## alpha-quartz SiO2, hydrogen at an interstitial site, net spin 1 μB at charge 0 and 0 μB at charge -1
r2SCAN meta-GGA results
remark: one charge is never the lowest (negative U); such values missed their lab check
emission linewidth at 0 K for hole capture by the -1 charge state: 0.67 eV

## diamond cubic Si, sulfur at a substitutional site, net spin 1 μB at charge +1 and 0 μB at charge 0
HSE06 hybrid DFT results
remark: such values missed their lab check
emission linewidth at 0 K for electron capture by the +1 charge state: 0.06 eV
emission linewidth at 0 K for hole capture by the 0 charge state: 0.06 eV

## 4H-SiC [P63mc], Mo on Si's site, on the quasi-cubic site of Si, net spin 1 μB at charge +1 and 2 μB at charge 0
r2SCAN meta-GGA results
remark: such values missed their lab check
emission linewidth at 0 K for electron capture by the +1 charge state: 0.38 eV
emission linewidth at 0 K for hole capture by the 0 charge state: 0.38 eV

## monoclinic HfO2 [P21/c, monoclinic], technetium atom occupying a hafnium lattice site, net spin 2 μB at charge -1 and 1 μB at charge -2
r2SCAN meta-GGA results
remark: the host also self-traps holes; such values missed their lab check
emission linewidth at 0 K for hole capture by the -2 charge state: 0.49 eV

## diamond-cubic Ge, oxygen at a substitutional site, net spin 0 μB at charge 0 and 1 μB at charge -1
r2SCAN meta-GGA results
remark: it has rearranged away from the named sites; depends on the cell's size; such values missed their lab check
emission linewidth at 0 K for electron capture by the 0 charge state: 0.07 eV
emission linewidth at 0 K for hole capture by the -1 charge state: 0.05 eV

## β-Si3N4, hydrogen at an interstitial site paired with a phosphorus atom occupying a silicon lattice site, net spin 1 μB at charge +1 and 0 μB at charge 0
DD-r²SCAN results
remark: it has rearranged away from the named sites; one charge is never the lowest (negative U); such values missed their lab check
emission linewidth at 0 K for electron capture by the +1 charge state: 0.69 eV

## α-Al2O3 [R-3c], vacancy of Al, net spin 3 μB at charge +2 and 2 μB at charge +1
HISS results
remark: the same atoms are lower as another defect; such values missed their lab check
emission linewidth at 0 K for electron capture by the +2 charge state: 0.83 eV

## InGaZnO4 [P2/m, monoclinic], sulfur atom occupying an oxygen lattice site, with its cations ordered, on the O site with 2 Ga + 2 Zn neighbours at a mean 2.03 Å, net spin 1 μB at charge +1 and 0 μB at charge 0, in a metastable form at charge 0
HISS results
remark: one charge is never the lowest (negative U); such values missed their lab check
emission linewidth at 0 K for electron capture by the +1 charge state: 0.46 eV

## wurtzite GaN, cobalt at an interstitial site, net spin 3 μB at charge +2 and 2 μB at charge +1
DD-r²SCAN results
remark: such values missed their lab check
emission linewidth at 0 K for electron capture by the +2 charge state: 0.43 eV
emission linewidth at 0 K for hole capture by the +1 charge state: 0.43 eV

## monoclinic ZrO2 [P21/c], Os on Zr's site, net spin 3 μB at charge +1 and 2 μB at charge 0
HSE06 hybrid DFT results
remark: the host also self-traps holes; such values missed their lab check
emission linewidth at 0 K for hole capture by the 0 charge state: 0.53 eV

## sinoite (Si2N2O), silicon monovacancy, net spin 1 μB at charge -1 and 0 μB at charge -2, in a metastable form at charge -1
DD-r²SCAN results
remark: one charge is never the lowest (negative U); such values missed their lab check
emission linewidth at 0 K for electron capture by the -1 charge state: 0.72 eV
emission linewidth at 0 K for hole capture by the -2 charge state: 0.69 eV

## HfSiO4 [I41/amd, tetragonal], oxygen monovacancy, net spin 1 μB at charge +1 and 0 μB at charge 0
DD-r²SCAN results
remark: one charge is never the lowest (negative U); such values missed their lab check
emission linewidth at 0 K for electron capture by the +1 charge state: 0.59 eV
emission linewidth at 0 K for hole capture by the 0 charge state: 0.60 eV

## β-Ga2O3 [C2/m], vacancy of O, on the O site with 4 Ga neighbours at a mean 2.01 Å, net spin 0 μB at charge +2 and 1 μB at charge +1, in a metastable form at charge +1
HSE06 hybrid DFT results
remark: one charge is never the lowest (negative U); the host also self-traps holes; such values missed their lab check
emission linewidth at 0 K for hole capture by the +1 charge state: 0.53 eV

## zinc-blende SiGe [F-43m], interstitial H, an ordered alloy, net spin 1 μB at charge 0 and 0 μB at charge -1
HISS results
remark: one charge is never the lowest (negative U); such values missed their lab check
emission linewidth at 0 K for electron capture by the 0 charge state: 0.19 eV
emission linewidth at 0 K for hole capture by the -1 charge state: 0.09 eV